DFT results

compound & symmetry & system & theory & remark & highest zone-center phonon [cm⁻¹] \\
\hline
fluorite-type ScH2 & Fm-3m & +3% biaxial strain in the (001) plane & PET-OMAD-S (machine-learned potential) & without LO-TO splitting & 1163 \\